First-principles data

an O vacancy with added 2 F near the interface of HfO2/SiO2 on Si(001) (0.1 Å into the amorphous SiO2 from interface 1, the upper (001) face of Si against SiO2) was studied in HISS (remark: one site in one model; not checked against measurements), where its binding energy (positive if bound) relative to 2 free F atoms (charge 0 before and after) equals 9.60 eV, its binding energy (positive if bound) relative to 2 free F atoms (Fermi level at the VBM of Si) equals 9.60 eV, its binding energy (positive if bound) relative to 2 free F atoms (Fermi level at mid-gap of Si) equals 9.60 eV and its binding energy (positive if bound) relative to 2 free F atoms (Fermi level at the CBM of Si) equals 9.60 eV.
an O vacancy with added 2 F near the interface of monoclinic HfO2(001) on amorphous SiO2 (0.6 Å into the amorphous SiO2 from interface 1) was studied in DFT (r2SCAN) (remark: one site in one model; not checked against measurements), where its binding energy (positive if bound) relative to 2 free F atoms (Fermi level at mid-gap of monoclinic HfO2) equals 9.42 eV and its binding energy (positive if bound) relative to 2 free F atoms (Fermi level at the CBM of monoclinic HfO2) equals 11.63 eV.
a (V_N + 2F) defect near the interface of SiO2 with the GaN(1-100) substrate (0.5 Å into the GaN from interface 1) was studied in hybrid DFT (HSE06) (remark: one site in one model; the defect moves or rebonds away from this site; includes a wider rearrangement of the stack; not checked against measurements), where its binding energy (positive if bound) relative to 2 free F atoms (Fermi level at the VBM of GaN) equals 6.27 eV and its binding energy (positive if bound) relative to 2 free F atoms (Fermi level at mid-gap of GaN) equals 9.48 eV.